Calculated properties

GaPt3, (101) surface slab, about 9 Å thick, with Pd for the outermost Pt by PBEsol => mean distance to the nearest neighbour 2.583 Å, height between the outermost atoms 6.963 Å, distance from a replaced site to the nearest atom of the rest of the film 2.565 Å
Al2CuAg2 (Imm2, no. 44), (010)-oriented surface, 7.5 Å film by r2SCAN => mean distance to the nearest neighbour 2.601 Å, distance between the film's outermost nuclei 5.913 Å, shortest distance between two atoms 2.508 Å